First-principles data

When an O atom (bonded to 2 Ga and 1 Zn at 1.87 to 1.93 Å) in amorphous InGaZnO4 of low density (5.53 g/cm³) (defect-free, quenched sample 7) is calculated with r²SCAN with semicore states (remark: such values missed their lab check; a learned potential made the glass), the ¹⁷O C_Q is 4.86 MHz.